compound, system, functional, remark, result
Ru substituting for Ni at the coincidence interface of NiAl(110) with Ta-terminated WC-type TaN(0001), "one solute atom per 1.51 nm², matched at 13:20 surface cells, rotated by 16.1°, TaN strained by 1.5% and -0.6%", GGA-PBEsol, "the same calculation in r2SCAN missed its lab check; an idealized interface, with no sites tried inside the TaN; the conductor would break within itself first", "ΔW_sep per solute atom (Rice-Wang), solute on the NiAl fracture surface, negative for embrittlement 0.23 eV"
In impurity at the (20-21) symmetric tilt boundary with [1-210] tilt axis in hexagonal close-packed Ru, solute concentration at the boundary of 1 atom/0.72 nm², RPBE, only its sign in r2SCAN was checked against measurements, "Rice-Wang change in work of separation per solute atom, solute at its most stable site on either fracture surface (negative if embrittling) -1.49 eV"
Ru substituting for W at the coincidence interface of tetragonal WSi2(110) with Ti-terminated TiN(111), "one solute atom per 0.71 nm², matched at 4:9 surface cells, rotated by 0.2°, TiN strained by 1.2% and 0.4%", r²SCAN, "this method missed its lab check; an idealized interface, with no sites tried inside the TiN; the conductor would break within itself first", "ΔW_sep per solute atom (Rice-Wang), solute on the WSi2 fracture surface, negative for embrittlement -1.00 eV; ΔW_sep (solute on the WSi2 fracture surface) -0.23 J/m2"
substitutional C on a Si site at the C54 TiSi2(001)/bcc Ta(110) coincidence interface, "1 solute atom per 1.18 nm², 6:15 surface cell match, 10.7° rotation, Ta strained by 1.6% and 0.2%, a < b < c setting", RPBE, "the same calculation in r2SCAN missed its lab check; an idealized interface, with no sites tried inside the Ta; a lower, rearranged form isn't counted; the conductor would break within itself first", "Rice-Wang strengthening energy per solute atom (positive = strengthening, negative = embrittling), solute remaining on the Ta surface -1.29 eV"
V solute atom at the [001] symmetric tilt Σ5 (310) grain boundary in face-centred cubic Cu, solute concentration at the boundary of 1 atom/0.81 nm², r²SCAN, only its sign was checked against measurements, "Rice-Wang change in work of separation per solute atom, solute left in its as-cleaved position (negative if embrittling) 0.73 eV; change in work of separation per unit area (solute left in its as-cleaved position) 0.14 J/m2"
"Ge-segregated Ru(0001)/3C-SiC(111) coincidence interface, Si-terminated", "one solute per 0.76 nm² of interface, lattice-matched at 4:3 surface cells with a 30° twist, mismatch strain of 1.4% and 1.4% taken up by SiC", GGA-PBEsol, "the same calculation in r2SCAN missed its lab check; an idealized interface, with no sites tried inside the SiC", "Rice-Wang strengthening energy per solute atom (positive = strengthening, negative = embrittling), solute remaining on the Ru surface -1.15 eV"
Mo at the Rh(111)/TaN(0001) coincidence interface with N-terminated WC-type TaN, "one solute per 1.00 nm² of interface, lattice-matched at 16:13 surface cells with a 13.9° twist, mismatch strain of 1.5% and 1.5% taken up by TaN", GGA-PBEsol, "the same calculation in r2SCAN missed its lab check; an idealized interface, with no sites tried inside the TaN; the fracture surfaces are metastable", "ΔW_sep per solute atom (Rice-Wang), solute on the TaN fracture surface, negative for embrittlement 0.52 eV"
C interstitial at the NiAl(110)/wurtzite AlN(000-1) CSL interface with N-terminated AlN, "one solute per 0.93 nm² of interface, lattice-matched at 8:11 surface cells with a 12.4° twist, mismatch strain of 3.7% and -2.7% taken up by AlN", RPBE, "the same calculation in r2SCAN missed its lab check; an idealized interface, with no sites tried inside the AlN; the conductor would break within itself first", "ΔW_sep per solute atom (Rice-Wang), solute on the NiAl fracture surface, negative for embrittlement -0.03 eV"
Sn at the Σ3 symmetric tilt boundary with (112) boundary plane and [1-10] tilt axis in fcc Ir, solute concentration at the boundary of 1 atom/0.72 nm², GGA-PBEsol, only its sign in r2SCAN was checked against measurements, "Rice-Wang change in work of separation per solute atom, solute at its most stable site on either fracture surface (negative if embrittling) -2.45 eV"
"RhAl (CsCl prototype), Σ5 (310)[001] symmetric tilt GB, Mg on Rh site", solute concentration at the boundary of 1 atom/0.84 nm², GGA-PBEsol, not checked against measurements, "Rice-Wang change in work of separation per solute atom, solute at its most stable site on either fracture surface (negative if embrittling) -2.34 eV"
Ni-site W at the Σ11 symmetric tilt grain boundary with (113) boundary plane and [1-10] tilt axis in fluorite NiSi2, solute concentration at the boundary of 1 atom/0.72 nm², RPBE, not checked against measurements; the cut leaves faces that lie above the crystal's plain ones, "Rice-Wang change in work of separation per solute atom, solute at its most stable site on either fracture surface (negative if embrittling) 0.64 eV"
Pt-doped Σ11 (113)[1-10] symmetric tilt grain boundary in fcc Rh, solute concentration at the boundary of 1 atom/0.84 nm², GGA-PBEsol, only its sign in r2SCAN was checked against measurements, "Rice-Wang change in work of separation per solute atom, solute at its most stable site on either fracture surface (negative if embrittling) -0.24 eV"
H at the coincidence interface of Cu(111) with two sheets of 2H-MoS2, "one solute per 1.04 nm² of interface, lattice-matched at 19:12 surface cells with a 6.6° twist, mismatch strain of -0.2% and -0.2% taken up by MoS2", r2SCAN+rVV10, "the same calculation in r2SCAN missed its lab check; an idealized interface, with no sites tried inside the MoS2; includes a transfer of charge that parted faces wouldn't have", "ΔW_sep per solute atom (Rice-Wang), solute on the MoS2 fracture surface, negative for embrittlement 1.25 eV; ΔW_sep (solute on the MoS2 fracture surface) 0.19 J/m2"
interstitial O at the (114)[1-10] symmetric tilt grain boundary in C11b MoSi2, solute concentration at the boundary of 1 atom/0.81 nm², r²SCAN, not checked against measurements; the host has moments that may be an artifact; the fracture surfaces are metastable, "Rice-Wang change in work of separation per solute atom, solute at its most stable site on either fracture surface (negative if embrittling) -2.24 eV; ΔW_sep per unit area with the solute on its preferred fracture surface, at the most stable site -0.44 J/m2"
sulfur substituting for silicon at the Σ3 (112)[1-10] symmetric tilt grain boundary in fluorite CoSi2, solute concentration at the boundary of 1 atom/1.04 nm², GGA-PBEsol, not checked against measurements; the fracture surfaces are metastable, "Rice-Wang change in work of separation per solute atom, solute at its most stable site on either fracture surface (negative if embrittling) -1.89 eV"
Mg segregated to the coincidence interface between Cu(111) and Al-terminated wurtzite AlN(0001), "one solute per 0.72 nm² of interface, lattice-matched at 13:9 surface cells with a 13.9° twist, mismatch strain of -2.2% and -2.2% taken up by AlN", r²SCAN, "this method missed its lab check; an idealized interface, with no sites tried inside the AlN; the conductor would break within itself first; includes a transfer of charge that parted faces wouldn't have", "ΔW_sep per solute atom (Rice-Wang), solute on the AlN fracture surface, negative for embrittlement 0.21 eV; ΔW_sep (solute on the AlN fracture surface) 0.05 J/m2"
S substituting for Al at the coincidence interface of Al3Sc(111) with N-terminated TiN(111), "one solute atom per 0.87 nm², matched at 1:4 surface cells, rotated by 0°, TiN strained by -3.4% and -3.4%", RPBE, "the same calculation in r2SCAN missed its lab check; an idealized interface, with no sites tried inside the TiN; the conductor would break within itself first", "ΔW_sep per solute atom (Rice-Wang), solute on the TiN fracture surface, negative for embrittlement 1.03 eV"
sodium at the coincidence-lattice interface between the (001) faces of Mo and TiN, "one solute per 0.79 nm² of interface, lattice-matched at 8:9 surface cells with a 45° twist, mismatch strain of -0.7% and -0.7% taken up by TiN", RPBE, "the same calculation in r2SCAN missed its lab check; an idealized interface, with no sites tried inside the TiN", "Rice-Wang strengthening energy per solute atom (positive = strengthening, negative = embrittling), solute remaining on the Mo surface -2.26 eV"
Sn at the coincidence interface of Ru(0001) with two sheets of graphene, "one solute atom per 0.82 nm², matched at 13:16 surface cells, rotated by 13.9°, graphene strained by -1% and -1%", rev-vdW-DF2, "the same calculation in r2SCAN missed its lab check; an idealized interface, with no sites tried inside the graphene", "change in work of separation per solute atom (Rice-Wang model, solute left on the graphene surface, negative for embrittlement) 3.54 eV"
"F at the Cu(111)‖3C-SiC(111) coincidence interface, SiC being Si-terminated", "one solute per 0.72 nm² of interface, lattice-matched at 13:9 surface cells with a 13.9° twist, mismatch strain of -1.4% and -1.4% taken up by SiC", GGA-PBEsol, "the same calculation in r2SCAN missed its lab check; an idealized interface, with no sites tried inside the SiC; the conductor would break within itself first; includes a transfer of charge that parted faces wouldn't have", "ΔW_sep per solute atom (Rice-Wang), solute on the SiC fracture surface, negative for embrittlement -2.93 eV"
"theta-phase CuAl2, (112)[1-10] symmetric tilt GB, Mo on Al site", solute concentration at the boundary of 1 atom/0.83 nm², GGA-PBEsol, not checked against measurements; the fracture surfaces are metastable, "Rice-Wang change in work of separation per solute atom, solute left in its as-cleaved position (negative if embrittling) 1.61 eV"
Sn substituting for Ir at the Σ3 (111)[1-10] symmetric tilt grain boundary in CsCl-type IrAl, one solute atom per 0.62 nm², GGA-PBEsol, not checked against measurements; the fracture surfaces are metastable, "Rice-Wang change in work of separation per solute atom, solute at its most stable site on either fracture surface (negative if embrittling) -2.98 eV"
tungsten substituting for copper at the coincidence interface between Al-terminated θ-CuAl2(001) and Ta-terminated WC-type TaN(0001), "one solute per 1.08 nm² of interface, lattice-matched at 3:15 surface cells with a 15° twist, mismatch strain of 0.1% and -3.7% taken up by TaN", GGA-PBEsol, "the same calculation in r2SCAN missed its lab check; an idealized interface, with no sites tried inside the TaN; may depend strongly on the coverage; the conductor would break within itself first; the fracture surfaces are metastable", "ΔW_sep per solute atom (Rice-Wang), solute on the CuAl2 fracture surface, negative for embrittlement -0.43 eV"